First-principles data

Compound	Space group	Functional	Compression modulus [GPa]
CdCa2I6	#162	rVV10	17
Ba4BiTe2Br	I4/mmm	PET-OMat-S (machine-learned potential)	25
PtAl7	Fm-3m	PET-OMat-S (machine-learned potential)	83
LuInS2	R3m	PET-OMAD-S (machine-learned potential)	48
La2I5Br	Amm2	rVV10	22
KGaSiS4	I-4	vdW-DF2	26
Pb2In7	#162	PET-OMAD-S (machine-learned potential)	42
TlKS	#11	LDA	23
In2NaI3	#71	GGA-PBEsol	18
Cu6LiGe	#187	GGA-PBEsol	132
Ti4C2PS	P-6m2	GGA-PBEsol	198
AlIrOsHf	#216	PET-OMAD-S+D3(BJ) (machine-learned potential)	243